Computed values

alpha-quartz SiO2 (P3221), Al on Si's site next to N on O's site, charge +1, spin 1/2, about C1 symmetry, nucleus: Si with 3 O at 1.59 to 1.63 Å and 1 N at 1.82 Å, 1.82 Å from the atom with the most spin; DD-PBE0 on HSE06 geometries (remark: the isotropic part lacks core polarization); isotropic hyperfine interaction with the ²⁹Si nucleus: 24.1 MHz; anisotropic part b of the silicon-29 hyperfine interaction (where A∥ = a + 2b): -1.12 MHz
beta-SiC, substitutional boron on the silicon site (B_Si), 3C polytype, charge 0, spin 1/2, about C3v symmetry, nucleus: Si with 4 C at 1.86 to 1.90 Å, 1.86 Å from the atom with the most spin, mean of 3 alike; PBEsol on HSE06 geometries (remark: the isotropic part lacks core polarization); isotropic hyperfine interaction with the ²⁹Si nucleus: 17.7 MHz; anisotropic part b of the silicon-29 hyperfine interaction (where A∥ = a + 2b): 0.16 MHz
zinc-blende SiGe, vacancy on the germanium sublattice (V_Ge), an ordered alloy, charge -1, spin 1/2, about Cs symmetry, nucleus: Si with 4 Ge at 2.40 to 2.43 Å, 4.14 Å from the atom with the most spin; PBEsol on HSE06 geometries (remark: a lower, rearranged state exists; the state is in doubt; the ground state is unsure; the isotropic part lacks core polarization); isotropic hyperfine interaction with the ²⁹Si nucleus: -21.1 MHz; anisotropic part b of the silicon-29 hyperfine interaction (where A∥ = a + 2b): -4.08 MHz
diamond cubic Si (#227), interstitial osmium atom (Os_i), charge -1, spin 1/2, about D2d symmetry, nucleus: Si with 4 Si at 2.35 to 2.36 Å, 4.48 Å from the atom with the most spin, mean of 4 alike; hybrid DFT (HSE06) (remark: the isotropic part lacks core polarization); isotropic hyperfine interaction with the ²⁹Si nucleus: 3.58 MHz; anisotropic part b of the silicon-29 hyperfine interaction (where A∥ = a + 2b): -0.21 MHz
β-Si3N4, substitutional gold on the silicon site (Au_Si), charge 0, spin 1/2, about C1 symmetry, nucleus: Si with 4 N at 1.69 to 1.74 Å, 1.69 Å from the atom with the most spin, the higher in isotropic coupling's size of 2 such; DD-PBE0 on HSE06 geometries (remark: the ground state is unsure; the isotropic part lacks core polarization); isotropic hyperfine interaction with the ²⁹Si nucleus: 12.8 MHz; anisotropic part b of the silicon-29 hyperfine interaction (where A∥ = a + 2b): -1.57 MHz
sinoite (Si2N2O), vacancy-carbon pair (V_O–C_N), charge +2, spin 1/2, about C1 symmetry, nucleus: Si with 1 O at 1.61 Å, 2 N at 1.70 to 1.75 Å and 1 C at 1.80 Å, 1.8 Å from the atom with the most spin; PBEsol on HSE06 geometries (remark: the isotropic part lacks core polarization); isotropic hyperfine interaction with the ²⁹Si nucleus: 28.8 MHz; anisotropic part b of the silicon-29 hyperfine interaction (where A∥ = a + 2b): -1.25 MHz